First-principles data

compound & symmetry & method & average DOS within approximately ±0.4 eV of the Fermi level [states/eV per atom] \\
\hline
CdO & Fm-3m & rMS-RPBEl & 0.334 \\
Mo2RuAl9 & #149 & r²SCAN & 0.369 \\